* Ta-Co-Al compound Ta₄CoAl (P4/mcc): GGA-PBEsol volume 16.1 Å³/atom
* zinc tungsten nitride ZnWN₂ (P6₃/mmc): HSE volume 9.8 Å³/atom
* Co-Pd-Ni compound Co₃PdNi (Cmcm): GGA-PBEsol volume 11.4 Å³/atom
* AgLiCdSiSe2S2 (P1): GGA-PBEsol volume 22.4 Å³/atom
* Bi₂Sc₆Se₁₁S (Pm): GGA-PBEsol volume 23.1 Å³/atom
* lithium vanadium titanium selenide LiVTiSe₄ (Cm): MACE-MPA-0 (machine-learned potential) volume 20.5 Å³/atom
* Hf-Co-Al compound HfCoAl (P-62m): r²SCAN volume 15.2 Å³/atom
* Sn₈IrCoRu₂Ca₄ (Cm): GGA-PBEsol volume 21.5 Å³/atom
* Ca4Pt3 (R-3m): MACE-MPA-0 (machine-learned potential) volume 24.2 Å³/atom
* Ru6Co8CuAg (P1): PET-OMat-S (machine-learned potential) volume 12.6 Å³/atom
* TiSSe (Cmc2₁): r2SCAN+D3(BJ) volume 20.7 Å³/atom
* Ba4Hf2ZrTiS12 (I4mm): GGA-PBEsol volume 23.7 Å³/atom
* SrPd2P4 (I4/mmm): r2SCAN+SOC volume 19.4 Å³/atom
* Sc2BiS (C2/m): GGA-PBEsol volume 21.1 Å³/atom
* vanadium gallium oxide VGaO₂ (R-3m): GGA-PBEsol volume 10.7 Å³/atom
* Ni-Au-Cu compound NiAu₅Cu₆ (Cmmm): EAM (force field) volume 14.0 Å³/atom